DFT results

transition-state theory on HSE06-D3(BJ)//r2SCAN+rVV10 (no better than guessing on published processes) gives the initial uptake of tricarbonyl(trimethylenemethane)ruthenium after the inhibitor trimethoxy(propyl)silane (100 Pa; a layer with a one-molecule gap in each cell wherever it stays) on Mo native oxide (a-MoO3 model, OH density 4.1 nm⁻²) versus a-SiO2 (OH density 4.1 nm⁻²) (precursor pressure at the surface 10 Pa) (remark: r2SCAN+rVV10 missed its lab check on sticking probabilities; first steps on ideal surfaces, not a film's selectivity; one patch of a glass that a learned potential made; the limits are for a further step that takes 1 s or no time; the reference surface relaxed to a lower form; the slab has a lower form; this approach missed its lab check on selectivity; uptake on oxidised Mo is rough) a lower end of the estimated range of log10 of the oxidised Mo versus SiO2 uptake-rate ratio at 250 °C of 1.4, a lower end of the estimated range of log10 of the oxidised Mo versus SiO2 uptake-rate ratio at 350 °C of -0.6, an upper limit of log10 of the uptake rate on oxidised Mo over that on SiO2 at 250 °C of 3.7 and an upper limit of log10 of the uptake rate on oxidised Mo over that on SiO2 at 350 °C of 6.1.